Simulation summary

With r²SCAN0, we obtain for trigonal Ga4Al2AsSb5 (P3m1) a calculated smallest direct gap of 1.176 eV.
With HISS, we obtain for Pd2AgAu (P2/m) a calculated band gap of 0.0 eV.
Calculations on orthorhombic La3Al2 (Immm) (in the unit cell of La3In2) with LAK yield a density of states within about 0.2 eV of the Fermi level of 0.733 states/eV per atom.
With r²SCAN+D3(BJ)+SOC, we obtain for Zn3Ge (Pm-3m) (remark: doubtful) a mean Fermi velocity of 13.47 10⁵ m/s.
Calculations on HfSiO4 (P21/m) with DD-r²SCANH yield a calculated smallest direct gap of 8.121 eV.
Calculations on hexagonal Sn2CSi (P-6m2) with r²SCAN+SOC yield a calculated band gap of 0.0 eV.
Calculations on orthorhombic Ta5Ge (Cmmm) with r²SCAN+SOC yield a density of states within about 0.2 eV of the Fermi level of 0.664 states/eV per atom.
Calculations on hexagonal Mo2P3 (P-6m2) (under biaxial strain of +2.25% in the (0001) plane) with DFT (r2SCAN) (remark: without LO-TO splitting) yield a highest zone-center phonon frequency of 556 cm-1.
With hybrid DFT (HSE06), we obtain for Pb4CdSTe4 (R3m) a calculated smallest direct gap of 1.089 eV.
Calculations on CuInSSe (I212121) with PET-MAD-S 1.6 (machine-learned potential) yield a volume of 23 Å³/atom.
Calculations on monoclinic Ca6SeTe2S3 (C2) with r²SCAN+D3(BJ)-ATM yield a calculated band gap of 2.0 eV.
With SevenNet-l3i5 (machine-learned potential), we obtain for rhombohedral Sn4SSeTe2 (R3m) (P = 3 GPa) a volume of 28 Å³/atom.